Computed values

Calculations on Hg2SnSe4 [I-4] with r²SCAN yield a density of 6.83 g/cm³, an energy above competing phases of 1 meV/atom and a cohesive energy of 2.37 eV/atom. In the lab, Hg2SnSe4 (I-4) shows a density of 7.13 g/cm³ (thiogallate (defect chalcopyrite), calculated from lattice parameters, X-ray).
Calculations on BaFe₂O₄·H₂O [Cm] with r2SCAN+rVV10 yield a density of 4.55 g/cm³ and a cohesive energy of 4.93 eV/atom.
Calculations on Br6 Mn1 Po1 [R3] with r2SCAN+U+rVV10 yield a density of 4.86 g/cm³ and an energy above competing phases of -11 meV/atom.
Calculations on Hg1 Na2 S4 Sn1 [Pc] with PBE yield a density of 3.63 g/cm³, an energy above competing phases of 4 meV/atom and a cohesive energy of 2.90 eV/atom.
With r2SCAN+D4, we obtain for B1 Br1 Cl4 [Cm] a density of 2.15 g/cm³.
Calculations on Mg2 O6 V1 W1 [P1] with r2SCAN+U yield a density of 5.99 g/cm³ and an energy above competing phases of 63 meV/atom.
Calculations on Ca3 Mn2 N4 Zn1 [P3m1] with r2SCAN+rVV10 yield a density of 4.25 g/cm³, a cohesive energy of 4.21 eV/atom and a states at Fermi level of 0.063 per eV per atom.
Calculations on LaPtCd2 [Cmcm] with r²SCAN yield a density of 9.94 g/cm³, an energy above competing phases of -27 meV/atom, a cohesive energy of 3.70 eV/atom and a states at Fermi level of 0.38 per eV per atom.
With r2SCAN+rVV10, we obtain for Br6 K2 Sn1 [P2₁/c] a density of 3.90 g/cm³, an energy above competing phases of -69 meV/atom and a cohesive energy of 2.94 eV/atom. Measurements on Br6 K2 Sn1 (phase not stated) find a density of 3.783 g/cm³.
Calculations on As2 Na2 O1 Ti2 [I4/mmm] with r²SCAN yield a density of 4.06 g/cm³, an energy above competing phases of -37 meV/atom and a cohesive energy of 4.31 eV/atom.
With r²SCAN, we obtain for Ba1 Ga1 H6 Na1 [P3m1] (nonmagnetic calculation) a density of 3.59 g/cm³ and a cohesive energy of 2.49 eV/atom.
Calculations on Ag1 Rb1 Te1 [P6₃/mmc] with r²SCAN yield a density of 5.15 g/cm³, an energy above competing phases of -49 meV/atom and a cohesive energy of 2.73 eV/atom.
Calculations on Hg2 Y3 [P4/mbm] with r²SCAN yield a density of 8.12 g/cm³, an energy above competing phases of 19 meV/atom, a cohesive energy of 3.16 eV/atom and a states at Fermi level of 0.48 per eV per atom.
Calculations on Hg1 O2 Sr1 [R-3m] with r²SCAN yield a density of 6.58 g/cm³ and a cohesive energy of 3.84 eV/atom.
With r2SCAN+D4, we obtain for H9 I3 N4 [R3m] a density of 2.91 g/cm³ and an energy above competing phases of 319 meV/atom.
Calculations on Br6 Rb2 Tc1 [Fm-3m] with r2SCAN+rVV10 yield a density of 4.41 g/cm³, an energy above competing phases of -117 meV/atom and a cohesive energy of 3.22 eV/atom.